DFT results

Crystal, Symmetry, Case, Functional, Remark, "Transverse orbital magnetoresistance Δρ/ρ (averaged over three axes, with field times mean free path at 100 T nm) [%]", "Transverse orbital magnetoresistance Δρ/ρ (averaged over three axes, with field times mean free path at 1000 T nm) [%]", "Longitudinal orbital magnetoresistance Δρ/ρ (averaged over three axes, with field times mean free path at 100 T nm) [%]", "Longitudinal orbital magnetoresistance Δρ/ρ (averaged over three axes, with field times mean free path at 1000 T nm) [%]"
LaNiSn2, No. 63, "at the r2SCAN equilibrium geometry, lattice constants ordered a < c < b", r2SCAN + spin-orbit coupling + Boltzmann transport with a constant mean free path, not checked against measurements, 1.9, 47, 0.80, 16